DFT results

diamond cubic Si (space group Fd-3m), interstitial Fe next to interstitial H, charge 0, spin 3/2, about Cs symmetry, nucleus: Si with 4 Si at 2.36 to 2.39 Å, 2.94 Å from the atom with the most spin | HSE06 | Voronoi atomic spin population ρ: -0.007 electrons | s-orbital spin population in the atom's PAW sphere: 0.003 electrons | p-orbital spin population in the atom's PAW sphere: -0.005 electrons | d-projected spin magnetization within the atom's PAW sphere: 0.002 electrons